Calculated properties

When titanium oxide (Ti3O4) (Fmm2, No. 42) is calculated with r2SCAN+U, the average QTAIM charge of Ti is 1.87 e and the average QTAIM charge of O is -1.40 e.

We ran r2SCAN meta-GGA on PuPtHg (Cmcm) and found that its average QTAIM charge of Pu is 1.48 e, its average QTAIM charge of Pt is -1.12 e and its average QTAIM charge of Hg is -0.35 e.

When Zr3RhPd2 (Cmmm) is calculated with r2SCAN meta-GGA, the average QTAIM charge of Zr is 1.51 e, the average QTAIM charge of Rh is -1.79 e and the average QTAIM charge of Pd is -1.37 e.

When scandium chromium vanadium oxide (ScCrV2O6) (P1, No. 1) is calculated with r2SCAN+U, the average QTAIM charge of Sc is 2.08 e, the average QTAIM charge of Cr is 1.87 e, the average QTAIM charge of V is 1.95 e and the average QTAIM charge of O is -1.31 e.

We ran r2SCAN+rVV10 on C4H6CuO5 (Pmn21, No. 31) and found that its average QTAIM charge of Cu is 1.26 e, its average QTAIM charge of H is 0.25 e, its average QTAIM charge of C is 0.84 e and its average QTAIM charge of O is -1.22 e.

We ran r2SCAN meta-GGA on Sr3Ir2Sn2 (Pbcm) and found that its average QTAIM charge of Sr is 1.33 e, its average QTAIM charge of Ir is -1.53 e and its average QTAIM charge of Sn is -0.47 e.

We ran r2SCAN meta-GGA on SrPdPtP (Imm2) and found that its average QTAIM charge of Sr is 1.44 e, its average QTAIM charge of Pd is -0.39 e, its average QTAIM charge of Pt is -0.79 e and its average QTAIM charge of P is -0.26 e.

When thiospinel CuHf2S4 is calculated with r2SCAN meta-GGA, the average QTAIM charge of Cu is 0.59 e, the average QTAIM charge of Hf is 2.11 e and the average QTAIM charge of S is -1.20 e.

When intermetallic Ta3Pt5 (P4/mmm, No. 123) is calculated with r2SCAN meta-GGA, the average QTAIM charge of Ta is 1.72 e and the average QTAIM charge of Pt is -1.03 e.

We ran r2SCAN meta-GGA on K4O4Si (P21/c, No. 14) and found that its average QTAIM charge of K is 0.83 e, its average QTAIM charge of Si is 3.27 e and its average QTAIM charge of O is -1.64 e.

We ran r2SCAN meta-GGA on La13Mg2 (P-1) and found that its average QTAIM charge of La is 0.11 e and its average QTAIM charge of Mg is -0.72 e.

When intermetallic ZrNiPtAl (F-43m, No. 216) is calculated with r2SCAN meta-GGA, the average QTAIM charge of Zr is 1.72 e, the average QTAIM charge of Ni is -0.79 e, the average QTAIM charge of Pt is -2.42 e and the average QTAIM charge of Al is 1.50 e.